Q: What does r2SCAN meta-GGA give for triclinic Li15TlTa16O48(0 0 1) surface (P-1, #2) (remark: may be polar)?
A: The surface energy is 0.7 J/m2.

Task: estimate the RPBE result for monoclinic Ag2HgSnTe3S(0 1 0) surface (Cm, #8) (remark: relaxed again to an a axis 9% longer than its try's).
Answer: adsorption energy of H by RPBE 0.49 eV

Q: What does r2SCAN meta-GGA give for the (11-20) surface of Bi3Cd5O12 (P-62m)?
A: The surface energy is 0.8 J/m2.

Q: What does RPBE give for Nb2InC MAX phase(10-10) surface (P63/mmc, #194)?
A: The adsorption energy of O by RPBE is -1.254 eV.

Task: estimate the r2SCAN meta-GGA result for tetragonal ZrFe3 (P-4m2, #115).
Answer: formation energy -0.2 eV/atom

Q: What does r²SCAN+rVV10 give for the (331) surface of Sr2AuBi (Fm-3m)?
A: The surface energy is 0.7 J/m2.

Task: estimate the r2SCAN meta-GGA result for hexagonal Hf3Ti2Ge3 (P63/mcm, #193).
Answer: shear modulus 91 GPa and Young's modulus 224 GPa

Task: estimate the r2SCAN meta-GGA result for orthorhombic InGaS3 (Cmc21, #36).
Answer: bulk modulus 27 GPa